First-principles data

a-InGaZnO<sub>4</sub> (cooling rate 3 K/ps), O atom (of those within 4 Å) whose 1s level changes most at an O vacancy (charge +2) by r2SCAN with a full core hole (remark: such values missed their lab check; a learned potential made the glass; some sites aren't minima in HSE06; some sites include a lasting rearrangement of the glass) -> highest of 38 site-resolved oxygen K-edge absorption centroids (taken from 528 to 548 eV, spectra broadened by 1 eV and calibrated to the experimental ZnO peak) 539.12 eV, site-to-site variation (1σ) in the O K-edge XAS centroid energy across 38 sites 0.30 eV, mean O K-edge absorption centroid energy of the 4 O atoms bonded to 2 In and 2 Ga (window 528–548 eV, broadening 1 eV, energy scale calibrated to the measured peak of ZnO) 538.72 eV, 5-site mean of the normalised first moment M<sub>1</sub>/M<sub>0</sub> of the O K-edge XAS for absorbers bonded to 2 In, 1 Ga and 1 Zn (528–548 eV integration window, 1 eV broadening, calibrated against the measured ZnO peak) 538.38 eV, spectral center of mass of the oxygen K-edge XAS within 528–548 eV, after 1 eV broadening and alignment to the measured ZnO peak, mean over the 3 oxygen sites 3-fold coordinated by indium 538.04 eV, 3-site mean of the normalised first moment M<sub>1</sub>/M<sub>0</sub> of the O K-edge XAS for absorbers bonded to 1 In, 2 Ga and 1 Zn (528–548 eV integration window, 1 eV broadening, calibrated against the measured ZnO peak) 538.62 eV
amorphous phase of In-Ga-Zn-O with 1:3:6 cation stoichiometry, O atom (of those within 4 Å) whose 1s level changes most at an O vacancy (charge +2) by r2SCAN with a full core hole (remark: such values missed their lab check; a learned potential made the glass; some sites aren't minima in HSE06; most sites include a lasting rearrangement of the glass) -> mean O K-edge absorption centroid energy of the 3 O atoms bonded to 1 Ga and 2 Zn (window 528–548 eV, broadening 1 eV, energy scale calibrated to the measured peak of ZnO) 538.77 eV, mean O K-edge absorption centroid energy of the 6 O atoms bonded to 1 Ga and 3 Zn (window 528–548 eV, broadening 1 eV, energy scale calibrated to the measured peak of ZnO) 538.55 eV, 4-site mean of the normalised first moment M<sub>1</sub>/M<sub>0</sub> of the O K-edge XAS for absorbers bonded to 1 In, 1 Ga and 1 Zn (528–548 eV integration window, 1 eV broadening, calibrated against the measured ZnO peak) 538.50 eV, 7-site mean of the normalised first moment M<sub>1</sub>/M<sub>0</sub> of the O K-edge XAS for absorbers bonded to 1 In, 1 Ga and 2 Zn (528–548 eV integration window, 1 eV broadening, calibrated against the measured ZnO peak) 538.52 eV, mean O K-edge absorption centroid energy of the 3 O atoms bonded to 1 In and 3 Zn (window 528–548 eV, broadening 1 eV, energy scale calibrated to the measured peak of ZnO) 538.61 eV, spectral center of mass of the oxygen K-edge XAS within 528–548 eV, after 1 eV broadening and alignment to the measured ZnO peak, mean over the 3 oxygen sites 4-fold coordinated by zinc 538.56 eV
amorphous phase of In-Ga-Zn-O with 3:1:2 cation stoichiometry, random O atom, defects: none by r2SCAN with half a core hole (remark: such values missed their lab check; a learned potential made the glass) -> O K-edge XAS centroid (528–548 eV, 1 eV broadening, calibrated to the measured ZnO peak, averaged over 56 sites) 538.66 eV, O K-edge absorption centroid (528–548 eV, 1 eV broadening, calibrated to the measured ZnO peak, minimum over 56 sites) 538.25 eV, highest of 56 site-resolved oxygen K-edge absorption centroids (taken from 528 to 548 eV, spectra broadened by 1 eV and calibrated to the experimental ZnO peak) 539.39 eV, site-to-site variation (1σ) in the O K-edge XAS centroid energy across 56 sites 0.27 eV, mean O K-edge absorption centroid energy of the 3 O atoms bonded to 2 In and 1 Ga (window 528–548 eV, broadening 1 eV, energy scale calibrated to the measured peak of ZnO) 538.61 eV, 4-site mean of the normalised first moment M<sub>1</sub>/M<sub>0</sub> of the O K-edge XAS for absorbers bonded to 2 In, 1 Ga and 1 Zn (528–548 eV integration window, 1 eV broadening, calibrated against the measured ZnO peak) 538.73 eV